Formula & Symmetry & Case & Method & Formation energy per atom [eV per atom] & experimental value \\
\hline
triclinic Mg$_6$CoFe$_{16}$CrO$_{31}$N & P1 & - & r2SCAN & -1.9 & - \\
orthorhombic BaMn$_3$S$_4$ & Pma2 & - & r2SCAN & -1.4 & - \\
triclinic Fe$_2$Al$_2$Si$_3$ & P$\bar{1}$ & - & r2SCAN & -0.2 & - \\
tetragonal rutile SnO$_2$ & - & - & r²SCAN+rVV10 & -2.0 & formation enthalpy = -577.6 kJ/mol, or -1.995 eV/atom (tetragonal, 298.15 K) \\
orthorhombic In$_2$AlN$_2$ & Pmc2$_1$ & - & r2SCAN & -0.6 & - \\
Mg6Sb3P & Ia-3 & - & r²SCAN+rVV10 & -0.5 & - \\
orthorhombic CoGe & Pnma & no spin & r2SCAN & 0.0 & - \\
orthorhombic BaZn$_2$S$_3$ & Pca2$_1$ & - & r2SCAN & -1.4 & - \\